DFT results

Task: estimate the HISS result for a neutral Rh monovacancy (v_Rh) (next to 8 Rh and 4 V) in VRh6Ga intermetallic (P4/mmm) (32-atom supercell).
Answer: DOS near E_F (about ±0.4 eV) 0.462 states/eV per atom

Q: What does HSE06 hybrid DFT give for substitutional Pb on the Si site (Pb_Si) (site 1 of 7) in Sn4Ge5Si7 (Cm) (substituted fraction x = 1/14)?
A: The DOS near E_F (about ±0.4 eV) is 0.036 states/eV per atom.

Q: What does rev-vdW-DF2 give for a neutral interstitial H atom (H_i) in CsPd2F5 (cesium palladium fluoride) (C2/c) (32-atom supercell)?
A: The DOS near E_F (about ±0.4 eV) is 0.333 states/eV per atom.

Q: What does r2SCAN meta-GGA give for MgLa2Co2 intermetallic (P4/mbm)?
A: The DOS near E_F (about ±0.2 eV) is 0.972 states/eV per atom.

Q: What does HSE06+D3(BJ) give for a nanosheet of In2Te3 (indium telluride) (P1) (3L) (remark: doubtful)?
A: The ionisation energy is 5.71 eV.

Q: What does HSE06 hybrid DFT give for the (10-10) facet of Sc2TiZn6 intermetallic (P6/mmm) (thickness t = 6.4 Å)?
A: The work function φ is 4.04 eV.

Task: estimate the r2SCAN meta-GGA result for a neutral Si monovacancy (V_Si) (4-fold site) in YPtSi2 (yttrium platinum silicide) (P2_1/m) (32-atom supercell).
Answer: DOS near E_F (about ±0.4 eV) 0.359 states/eV per atom

Task: estimate the HSE06 hybrid DFT result for L21 GaCo2Fe(110) (thickness t = 4.0 Å) (remark: doubtful: it includes the strain energy of another functional's geometry).
Answer: γ_surf 1.87 J/m^2

Task: estimate the rev-vdW-DF2 result for Br substituting for Se in TaW3S6Se2 (Pmm2) (1 in 4).
Answer: substitution energy -0.32 eV

Q: What does DFT-LDA give for substitutional P on the Se site (P_Se) (next to 1 Ga and 3 Zn) in AgZn2GaSe4 (silver zinc gallium selenide) (Pm) (substituted fraction x = 1/16)?
A: The calculated HOMO-LUMO gap is 0.000 eV.

Task: estimate the TM result for the (010) facet of ScInAlN3 (scandium indium aluminum nitride) (C2/c) (thickness t = 9.3 Å) (remark: doubtful: it includes the strain energy of another functional's geometry).
Answer: γ_surf 2.36 J/m^2

Q: What does GGA-PBEsol give for Rh2O3(II)-type Ga2O3(010) (thickness t = 7.5 Å)?
A: The calculated band gap E_g is 0.98 eV.
When bulk Ga2O3 (β, C2/m) is measured, the optical gap is 4.55 eV (single crystal, (010) face, UV transmission).